First-principles data

1. C (Fd-3m), Te on C's site, charge +1, 1 unpaired electron, no free-carrier scattering, 1e20 defects/cm³: PBEsol (partly with r2SCAN force constants) + T-matrix and Boltzmann transport (remark: the same calculation in r2SCAN missed its lab check on dopants that give free carriers; leaves out scattering by the defect's spin or reorientation; from a small supercell, whose images affect the defect strongly) κL (300 K, boundary MFP 20 nm) 59.7 W m⁻¹ K⁻¹, κL (300 K, boundary MFP 100 nm) 144 W m⁻¹ K⁻¹, κL (300 K, boundary MFP 1000 nm) 227 W m⁻¹ K⁻¹
2. diamond cubic silicon (Fd-3m), point defect W_Si, charge -1, 1 unpaired electron, no free-carrier scattering: HSE06 (partly with r2SCAN force constants) + T-matrix and Boltzmann transport (remark: the same calculation in r2SCAN missed its lab check on dopants that give free carriers; leaves out scattering by the defect's spin or reorientation; from a small supercell, whose images affect the defect strongly; the force constants are rough) 300 K lattice thermal conductivity at a defect density of 1E17 cm-3 172 W m⁻¹ K⁻¹, κph (T = 300 K, n_def = 1 × 10¹⁸ cm⁻³) 161 W m⁻¹ K⁻¹, κL at 300 K with 1 × 10¹⁹ defects/cm³ 122 W m⁻¹ K⁻¹, lattice contribution to the thermal conductivity at 300 K with 1 × 10²⁰ defects per cm³ 56.9 W m⁻¹ K⁻¹
3. zinc-blende GeSi (F-43m), point defect Ir_Si, ordered model, charge +1, no free-carrier scattering, 1e20 defects/cm³: r2SCAN + T-matrix and Boltzmann transport (remark: this method missed its lab check on dopants that give free carriers; the real, disordered material conducts heat much less well) lattice thermal conductivity κL at 300 K in the mass-only approximation for defect scattering 41.6 W m⁻¹ K⁻¹, LTC at 300 K with the defect modelled solely by changes in interatomic force constants 93.2 W m⁻¹ K⁻¹
4. indium gallium zinc oxide (R3m), point defect Sr_Ga, ordered model, charge -1, no free-carrier scattering, 1e20 defects/cm³, averaged over directions: HSE06 (partly with r2SCAN force constants) + T-matrix and Boltzmann transport (remark: the same calculation in r2SCAN missed its lab check on dopants that give free carriers; the defect's scattering is probably a little low; the real, disordered material conducts heat much less well) LTC at 300 K with the defect modelled solely by changes in interatomic force constants 19.4 W m⁻¹ K⁻¹
5. ZB indium phosphide, point defect Pt_i, neutral, 1e20 defects/cm³: HSE06 (partly with r2SCAN force constants) + T-matrix and Boltzmann transport (remark: the same calculation in r2SCAN missed its lab check; from a small supercell, whose images affect the defect strongly; rough, as an atom is too loosely held to be harmonic) κL (300 K, boundary MFP 20 nm) 3.14 W m⁻¹ K⁻¹, κL (300 K, boundary MFP 100 nm) 5.53 W m⁻¹ K⁻¹, κL (300 K, boundary MFP 1000 nm) 8.01 W m⁻¹ K⁻¹
6. monoclinic hafnium oxide (P21/c), point defect Au_Hf, charge -3, Au relaxed off the site, like an interstitial beside a vacancy, no free-carrier scattering, 1e20 defects/cm³, axes a < b < c: r2SCAN + T-matrix and Boltzmann transport (remark: this method missed its lab check on dopants that give free carriers; the defect's scattering is probably a little low; the host's anharmonic force constants fit less well than usual) κL along a at 300 K 8.28 W m⁻¹ K⁻¹, phonon thermal conductivity in the b direction at 300 K 8.93 W m⁻¹ K⁻¹, κ_lat normal to the ab plane at 300 K 7.14 W m⁻¹ K⁻¹
7. bixbyite In2O3 (Ia-3), Co on In's site, S6-symmetric In site, charge +1, 1 unpaired electron, no free-carrier scattering, 1e20 defects/cm³: HSE06 (partly with r2SCAN force constants) + T-matrix and Boltzmann transport (remark: the same calculation in r2SCAN missed its lab check on dopants that give free carriers; the defect's scattering is probably a little low; leaves out scattering by the defect's spin or reorientation; the change in the bonds probably reaches beyond the atoms calculated) LTC at 300 K with the defect modelled solely by changes in interatomic force constants 12.1 W m⁻¹ K⁻¹
8. alpha-germanium, point defect Ir_Ge, charge -1, no free-carrier scattering, 1e20 defects/cm³: r2SCAN + T-matrix and Boltzmann transport (remark: this method missed its lab check on dopants that give free carriers; rough, as its electronic state depends on the k-points) κL (300 K, boundary MFP 20 nm) 6.20 W m⁻¹ K⁻¹, κL (300 K, boundary MFP 100 nm) 10.7 W m⁻¹ K⁻¹, κL (300 K, boundary MFP 1000 nm) 14.2 W m⁻¹ K⁻¹
9. B1 magnesium oxide, point defect P_i, charge -1, no free-carrier scattering, 1e20 defects/cm³: HSE06 (partly with r2SCAN force constants) + T-matrix and Boltzmann transport (remark: the same calculation in r2SCAN missed its lab check on dopants that give free carriers; the defect's scattering is probably a little low) lattice thermal conductivity at 300 K with defect scattering from force-constant changes only (defect mass neglected) 31.4 W m⁻¹ K⁻¹
10. cubic gallium arsenide, point defect Ta_Ga, charge +2, no free-carrier scattering: HSE06 (partly with r2SCAN force constants) + T-matrix and Boltzmann transport (remark: the same calculation in r2SCAN missed its lab check on dopants that give free carriers; the defect's scattering is probably a little low; from a small supercell, whose images affect the defect strongly) 300 K lattice thermal conductivity at a defect density of 1E17 cm-3 46.1 W m⁻¹ K⁻¹, κph (T = 300 K, n_def = 1 × 10¹⁸ cm⁻³) 45.1 W m⁻¹ K⁻¹, κL at 300 K with 1 × 10¹⁹ defects/cm³ 38.5 W m⁻¹ K⁻¹, lattice contribution to the thermal conductivity at 300 K with 1 × 10²⁰ defects per cm³ 20.9 W m⁻¹ K⁻¹, lattice thermal conductivity at 300 K for a defect concentration of 1 × 10²¹ cm⁻³ 7.53 W m⁻¹ K⁻¹
11. 4H-silicon carbide (P63mc), point defect Ca_C, 4H polytype, hexagonal (h) C site, charge +2, Ca relaxed off the site, no free-carrier scattering, 1e20 defects/cm³, averaged over directions: PBEsol (partly with r2SCAN force constants) + T-matrix and Boltzmann transport (remark: the same calculation in r2SCAN missed its lab check on dopants that give free carriers; the defect's scattering is probably a little low; may not be converged in the phonon mesh; rough, as its electronic state depends on the k-points) LTC at 300 K with the defect modelled solely by changes in interatomic force constants 146 W m⁻¹ K⁻¹
12. rutile tin dioxide, point defect Mg_Sn, charge -1, 1 unpaired electron, no free-carrier scattering, 1e20 defects/cm³: HSE06 (partly with r2SCAN force constants) + T-matrix and Boltzmann transport (remark: the same calculation in r2SCAN missed its lab check on dopants that give free carriers; the defect's scattering is probably a little low; leaves out scattering by the defect's spin or reorientation; the change in the bonds probably reaches beyond the atoms calculated) phonon thermal conductivity normal to the c-axis at 300 K 29.0 W m⁻¹ K⁻¹, lattice thermal conductivity along the c axis at 300 K 41.9 W m⁻¹ K⁻¹
13. argutite (germanium dioxide), point defect W_Ge, charge +2, no free-carrier scattering, 1e20 defects/cm³, averaged over directions: PBEsol (partly with r2SCAN force constants) + T-matrix and Boltzmann transport (remark: the same calculation in r2SCAN missed its lab check on dopants that give free carriers; the defect's scattering is probably a little low; rough, as a distortion around the defect is nearly unstable) LTC at 300 K with the defect modelled solely by changes in interatomic force constants 35.9 W m⁻¹ K⁻¹
14. zincite (zinc oxide), point defect Cr_Zn, charge +1, 3 unpaired electrons, no free-carrier scattering, 1e20 defects/cm³, averaged over directions: HSE06 (partly with r2SCAN force constants) + T-matrix and Boltzmann transport (remark: the same calculation in r2SCAN missed its lab check on dopants that give free carriers; the defect's scattering is probably a little low; leaves out scattering by the defect's spin or reorientation) κL (300 K, boundary MFP 20 nm) 9.83 W m⁻¹ K⁻¹, κL (300 K, boundary MFP 100 nm) 18.1 W m⁻¹ K⁻¹, κL (300 K, boundary MFP 1000 nm) 27.9 W m⁻¹ K⁻¹
15. B3 aluminum arsenide, point defect Ge_As, charge +1, 2 unpaired electrons, no free-carrier scattering: PBEsol (partly with r2SCAN force constants) + T-matrix and Boltzmann transport (remark: the same calculation in r2SCAN missed its lab check on dopants that give free carriers; the defect's scattering is probably a little low; leaves out scattering by the defect's spin or reorientation; rough, as its electronic state depends on the k-points; sensitive to a small gap between the defect's levels) 300 K lattice thermal conductivity at a defect density of 1E17 cm-3 70.4 W m⁻¹ K⁻¹, κph (T = 300 K, n_def = 1 × 10¹⁸ cm⁻³) 69.2 W m⁻¹ K⁻¹, κL at 300 K with 1 × 10¹⁹ defects/cm³ 60.2 W m⁻¹ K⁻¹, lattice contribution to the thermal conductivity at 300 K with 1 × 10²⁰ defects per cm³ 32.8 W m⁻¹ K⁻¹, lattice thermal conductivity at 300 K for a defect concentration of 1 × 10²¹ cm⁻³ 11.6 W m⁻¹ K⁻¹
16. alpha-gallium nitride, point defect Pt_Ga, charge -1, 2 unpaired electrons, no free-carrier scattering, 1e20 defects/cm³, averaged over directions: r2SCAN + T-matrix and Boltzmann transport (remark: this method missed its lab check on dopants that give free carriers; the defect's scattering is probably a little low; leaves out scattering by the defect's spin or reorientation) κL (300 K, boundary MFP 20 nm) 15.3 W m⁻¹ K⁻¹, κL (300 K, boundary MFP 100 nm) 30.3 W m⁻¹ K⁻¹, κL (300 K, boundary MFP 1000 nm) 45.0 W m⁻¹ K⁻¹
17. ZB indium arsenide, point defect Zn_i, charge +2, no free-carrier scattering: PBEsol (partly with r2SCAN force constants) + T-matrix and Boltzmann transport (remark: the same calculation in r2SCAN missed its lab check on dopants that give free carriers; the defect's scattering is probably a little low; the host's gap nearly or wholly closes in this functional) 300 K lattice thermal conductivity at a defect density of 1E17 cm-3 20.8 W m⁻¹ K⁻¹, κph (T = 300 K, n_def = 1 × 10¹⁸ cm⁻³) 20.6 W m⁻¹ K⁻¹, κL at 300 K with 1 × 10¹⁹ defects/cm³ 18.7 W m⁻¹ K⁻¹, lattice contribution to the thermal conductivity at 300 K with 1 × 10²⁰ defects per cm³ 12.6 W m⁻¹ K⁻¹, lattice thermal conductivity at 300 K for a defect concentration of 1 × 10²¹ cm⁻³ 6.24 W m⁻¹ K⁻¹